formula & space group & system & method & result \\
\hline
LiAgCrO4 & No. 82 & +1.2% strain applied along the [001] axis & PBEsol & median photon energy hν for optical transitions 4.172 eV; strain energy Es 0.137 meV atom⁻¹; longitudinal stress in uniaxial tension (+) or compression (−) 0.286 GPa \\
Na2Li2TiS2O2 & C2/m & - & r2SCAN & median photon energy hν for optical transitions 4.763 eV \\
AgBC4N4 & No. 215 & - & PBEsol & median photon energy hν for optical transitions 7.558 eV \\
PbZrO3 & No. 167 & +4.5% [1-100]/[0001] shear strain & TASK & median photon energy hν for optical transitions 7.728 eV \\